DFT results

m-ZrO₂, palladium replacing zirconium (PdZr), charge +1, spin 1/2, about C1 symmetry, nucleus: Zr with 7 O at 2.04 to 2.30 Å, 4.78 Å from the atom with the most spin
functional: PBEsol on HSE06 geometries
remark: not checked against measurements; a lower, rearranged state exists
⁹¹Zr nuclear quadrupole coupling constant (NQCC): -27.6 MHz